Task: estimate the ωB97M-V/C-PCM//B3LYP-D4 result for HCl-induced splitting of Al(OH)2(H2O)-SbH2 (AlSb model cluster) at its Al–Sb bond under aqueous conditions (3 more waters included explicitly, 1 mol dm⁻³ etchant with its components already associated, metal first takes up the new ligand) (remark: this method missed its lab check; the metal has fewer neighbors than in many solids, so may react far more easily than its film; the metal may hold too few waters; ωB97M-V's barriers on metals are below measured ones).
Answer: Gibbs free energy barrier at 25 °C (largest rise from the reactants or any preceding minimum) 37.2 kJ mol⁻¹ and log10 k (Eyring, per bond, k in s⁻¹, 25 °C, 1 M preassociated etchant) 6.3

Q: What does HSE06 on r2SCAN geometries give for an O atom (bonded to 1 In, 2 Ga and 1 Zn; 2.88 Å from the defect) at an O vacancy holding one H (charge +1; as H on metal; the missing O was bonded to 1 In, 1 Ga and 2 Zn; nearest metals Zn at 2.1 Å, Ga at 2.1 Å, In at 2.1 Å, Zn at 2.3 Å and Zn at 3.3 Å) in a-InGaZnO4 (remark: such values missed their lab check; a learned potential made the glass)?
A: The C_Q(¹⁷O) is 2.83 MHz.

Task: estimate the ωB97M-V//ωB97X-D3(BJ) result for gaseous BiMe2⁺ (cation of: dimethylbismuth).
Answer: spin multiplicity of the lowest electronic state 1

Q: What does HSE give for the Na_Ca defect in fluorite CaF2 (global-minimum configuration found for each charge state) (remark: not checked against measurements)?
A: The hydrostatic strain-induced shift in formation energy for charge state q = -1 at ΔV/V = -1.5%, with EF at the valence band maximum is 34 meV, the hydrostatic strain-induced shift in formation energy for charge state q = -1 at ΔV/V = +1.5%, with EF at the valence band maximum is -37 meV, the formation energy relative to the unstrained crystal at -2% biaxial strain in the (001) plane, most stable orientation, defect charge -1, Fermi energy at the valence band edge is -7 meV, the formation energy relative to the unstrained crystal at +2% biaxial strain in the (001) plane, most stable orientation, defect charge -1, Fermi energy at the valence band edge is -197 meV, the change in defect formation energy at -1% strain under uniaxial stress along [110] for charge state -1, most favorable orientation, Fermi level at the VBM is 1 meV and the change in defect formation energy at +1% strain under uniaxial stress along [110] for charge state -1, most favorable orientation, Fermi level at the VBM is -24 meV.

Task: estimate the ωB97M-V/SMD//B3LYP-D4 with no outer waters result for aqueous [Au(C5H7O2)(H2O)3]²⁺ (square planar, singlet, ligand bound by 1 C; ligand, in any protonation state: acetylacetonate) (remark: a structure keeps a stray imaginary mode).
Answer: highest occupied molecular orbital (HOMO) energy -10.764 eV, LUMO energy (may be a diffuse state) -1.977 eV, solvation energy ΔE_solv in implicit solvent -906.6 kJ mol⁻¹ and electric dipole moment with respect to the center of mass 7.21 D

Task: estimate the r2SCAN+rVV10 result for a 3-atom Au cluster on TiN(111), with a full layer of NH in the places of the next N (lowest heaped or upright form) (remark: an idealized termination).
Answer: shortest Au-Au distance in the cluster 2.53 Å, d_min to surface H 2.11 Å, sum of the Bader charges of the cluster atoms -0.30 e, sum of the Hirshfeld spin moments of the cluster atoms 0.2 Bohr magnetons and adhesion energy of the cluster to the support, without cluster relaxation energy (positive = attractive) 2.13 eV

Q: What does HSE06 on r2SCAN+rVV10 geometries give for polar orthorhombic (Pca21) ZrO2 with Mg on 3.12% of the cation sites and compensating vacancies on 1.56% of the O sites ((111) film at +3% biaxial strain, one quasi-random Zr31MgO63 cell, uniform polarization reversal with the polar and spacer layers swapping roles) (remark: not checked against measurements; the polar phase is strongly distorted)?
A: The ΔEsw (switching barrier) is 12.8 meV per formula unit.

Task: estimate the r2SCAN on r2SCAN+rVV10 geometries result for a free-standing (110) film of 2 cation layers cut from tetragonal (P42/nmc) HfO2 (indexed on a 3.6 × 3.6 × 5.2 Å cell, with 2 H2O taken up on each face per 26 Å² cell) (remark: the same calculation in r2SCAN+rVV10 missed its lab check; the bare film was held to its symmetry).
Answer: ΔE_ads per H2O vs. the bare slab (exothermic if negative) -2.603 eV

Task: estimate the HSE06 (partly with r2SCAN force constants) + T-matrix result for Au on Si's site in zinc-blende GeSi (space group F-43m) (ordered model, charge -1) (remark: not checked against measurements; rough, as its electronic state depends on the k-points; the real, disordered material conducts heat much less well; the force constants are rough).
Answer: phonon frequency at the scattering resonance 1.4 THz

Q: What does HSE06 on r2SCAN geometries give for an O atom (bonded to 1 In and 2 Ga at 1.90 to 2.21 Å) in amorphous In-Ga-Zn oxide (In:Ga:Zn = 3:2:1) (defect-free, quenched sample 2) (remark: such values missed their lab check; a learned potential made the glass)?
A: The C_Q(¹⁷O) is 6.40 MHz.

Q: What does B2GP-PLYP-D3(BJ)//ωB97X-D3(BJ) give for the electron-induced dipolar dissociation of gaseous FeBr(CO)3 into Br⁻ and Fe(CO)3⁺ (remark: not checked against measurements; a ground state's spin is unsure)?
A: The thermochemical onset at 0 K is 7.17 eV.

Q: What does GGA-PBEsol give for TiO2 in its anatase form ((100) thin film, +2% in-plane biaxial strain, Imma symmetry) (remark: not checked against measurements)?
A: The ω_min of the optical phonons at Γ (24-atom cell, nonanalytic term excluded) is 56 cm-1 and the Gamma-point frequency of the top optical branch (24-atom cell, nonanalytic term omitted) is 792 cm-1.